Compound  Space group  Functional  Density of states within about 0.2 eV of the Fermi level [states/eV per atom]  Spin polarisation near the Fermi level [%]  Largest spin moment on one atom [μB]
Mn-Co-Ni compound MnCoNi₆  #123  DFT (r2SCAN)  0.855  -65.76  3.631